BaLa5Sb6 (C2/m, no. 12)
functional: SG4
N(E) within ~0.4 eV of E_F: 0.528 states/eV per atom

W5Mo7 (P2/m, no. 10), vanadium-for-Mo substitution (site 4 of 4), 1/14 substitution
functional: r²SCAN
N(E) within ~0.4 eV of E_F: 0.497 states/eV per atom